amorphous multicomponent oxide with In, Ga and Zn cations in a mole ratio of 4:1:1, In atom (bonded to 5 O; 3.21 Å from the defect) at an O vacancy holding one H (charge -1; as H on metal; the missing O was bonded to 1 In and 2 Ga; nearest metals Ga at 1.6 Å, In at 1.7 Å, Ga at 2.1 Å, In at 3.5 Å and In at 3.6 Å) | DFT (r2SCAN) (remark: not checked against measurements; a learned potential made the glass; it may ionize in a larger cell; metals trap two of the electrons, and in HSE06 such forms are almost never as stable as charge +1; without the cell's charged background, about 0.2 eV higher per unit of positive charge; with the core hole its sign may differ) | initial-state contribution to the In 1s binding energy shift from the average over In atoms in the defect-free film: 0.06 eV | initial-state In 1s core-level shift (CLS) from the same atom's binding energy in the pristine structure: 0.08 eV